When YGaAl2N4 in Pmmm is calculated with DFT-PBEsol, the V/N is 10.3 Å^3/atom.

When a sheet of CrBr3 is calculated with r²SCAN+rVV10 (remark: doubtful), the conduction band minimum below the vacuum level is 4.89 eV.

When a sheet of As2SeTe2 (on the lattice of Sb2SeTe2) is calculated with BLYP, the conduction band minimum below the vacuum level is 4.82 eV.

When AuCdGe8 in No. 65 is calculated with DFT-r2SCAN (remark: doubtful), the mean density of states in a window of roughly ±0.2 eV centred on E_F is 0.313 states/eV per atom.

When Na3AlCSe in No. 46 (+2% biaxial strain parallel to (001)) is calculated with DFT (LDA), the calculated band-gap energy is 0.45 eV.

When In3GaN2As2 in No. 160 is calculated with SevenNet-l3i5 (machine-learned potential), the compression modulus is 74 GPa.

We ran DFT-PBE on WMoAl10 in No. 149 (-1% biaxial strain parallel to (10-10)) and found that its V/N is 15.2 Å^3/atom.

We ran DFT-PBE on TaNbP2 in No. 44 and found that its VRH shear modulus G is 112.6 GPa, its Young's modulus E in the Hill approximation is 283.8 GPa, its Poisson's ratio from the Hill-averaged bulk and shear moduli is 0.260, its longitudinal wave velocity of the polycrystalline aggregate is 6.306 km/s, its aggregate shear-wave velocity V_S is 3.590 km/s and its Debye temperature derived from elastic moduli is 471.9 K.

When Fe5Co3Ni2 in No. 65 (+1% biaxial strain parallel to (001)) is calculated with EAM (force field), the E_strain is 0.499 meV/atom and the average in-plane stress (σ_xx + σ_yy)/2 (tensile > 0) is 0.654 GPa.

When CdZnSn2O6 in No. 146 (shear strain of +1.12% between the [1-100] and [0001] directions) is calculated with DFT-PBEsol, the avg. NN distance r_NN is 2.059 Å, the shortest Zn–neighbor distance in the first coordination shell is 2.046 Å and the longest Zn–neighbour distance in the first coordination sphere is 2.316 Å.

When TiNb2Mo5 in No. 8 is calculated with DFT-r2SCAN, the V/N is 16.2 Å^3/atom.

We ran PBE0@PBE on a two-dimensional (2D) nanosheet of Sn2ZrPtS4Se4 (uniaxial strain ε_yy = +0.75%, y in-plane and ⊥ shortest lattice vector) and found that its calculated band-gap energy is 1.75 eV.

When Ba2ZrHfO6 in No. 123 (starting from the P4/mmm structure) is calculated with MACE-MPA-0 (machine-learned potential), the E_f is -3.45 eV/atom.

We ran revPBE on PdAg in No. 187 (in the AuAg lattice) and found that its DOS at the Fermi level is 0.577 states/eV per atom and its mean Fermi speed is 5.351 10⁵ m/s.

We ran DFT-PBE on Ga3AlP2Sb2 in No. 24 and found that its calculated band-gap energy is 0.21 eV.

When Ti2S3Te in R-3m is calculated with SevenNet-l3i5 (machine-learned potential), the lowest optical-branch frequency at the BZ center (negative for an imaginary mode) is 56.71 cm-1.